First-principles data

In4P2AsSb [P-4m2] by DFT-PBEsol → K0 56 GPa
In2Ga4P3As3 [P3m1, No. 156] by DFT-PBEsol → K0 69 GPa
Sc2CuZn3 [R-3m, No. 166] by PET-OMat-S (machine-learned potential) → K0 84 GPa
HgAt2 [P4_2/nmc, No. 137] by rVV10 → K0 18 GPa